Q: What does r2SCAN give for the point defect V_Ag^{0} in AuAgIn in I4mm, #107 (27 atoms per supercell)?
A: The density of states within about 0.4 eV of the Fermi level is 0.322 states/eV per atom.